With r2SCAN+U, we obtain for CeNb6Cl18 (space group R-3) an occupied Cl 3p band center relative to the valence band maximum of -4.29 eV.
Calculations on TlFe2PdCl8 (space group C2/m) with r2SCAN+U+rVV10 yield an occupied Pd 4d band center relative to the valence band maximum of -1.45 eV, a n(Cl 3p) per atom summed over filled states of 5.5 and an occupied Cl 3p band center relative to the valence band maximum of -3.37 eV.